Simulation summary

1. Ni-Al compound Ni$_{2}$Al (I4/mmm): DFT-r2SCAN cell volume per atom 11 Å³ per atom
2. MgGeN2 (R-3m), +1% uniaxial strain along [1-100]: r²SCAN+D3(BJ) cell volume per atom 9 Å³ per atom
3. ordered Si$_{0.2}$Ge$_{0.8}$ (R-3m), +1% biaxial strain in the (11-20) plane: DFT-PBEsol cell volume per atom 23 Å³ per atom
4. Ta-Ti-Co compound TaTiCo$_{6}$ (Pmm2), -1% biaxial strain in the (001) plane: DFT-r2SCAN (remark: doubtful) cell volume per atom 12 Å³ per atom